| formula | symmetry | theory | result |
|---|---|---|---|
| orthorhombic VCrF₇ | Imma | r2SCAN+U+rVV10 | largest atomic magnetic moment 2.40 μ_B; magnetization 0.20 T; ferromagnetic stabilization energy relative to the lowest competing magnetic order -9 meV per magnetic atom |
| monoclinic GaSiO₂ | P2₁/c | DFT (r2SCAN) | ΔEf -2.0 eV atom⁻¹ |
| orthorhombic InBa₂F₇ | Pna2₁ | DFT (r2SCAN) | total magnetic moment per atom 0.0 μB per atom |
| monoclinic InPtSi₂ | P2₁/c | DFT (r2SCAN) | ΔEf -0.3 eV atom⁻¹ |
| hexagonal ZrB₃ | P-6m2 | DFT (r2SCAN) | ΔEf -0.7 eV atom⁻¹ |
| cubic Fe₁₆Nb₁₅Sb₁₆ | I-43m | DFT (PBEsol) | ΔEf -0.3 eV atom⁻¹ |
| orthorhombic RhAlBaO₄ | Pmmn | DFT (r2SCAN) | total magnetic moment per atom 0.0 μB per atom |
| RhZn3As3 | P1 | r2SCAN+rVV10 | total magnetic moment per atom 0.0 μB per atom |